formula & space group & theory & density of states within about 0.2 eV of the Fermi level [states/eV per atom] & mean Fermi velocity [10⁵ m/s] \\
\hline
WC & P4/nmm & r2SCAN & 0.463 & 7.364 \\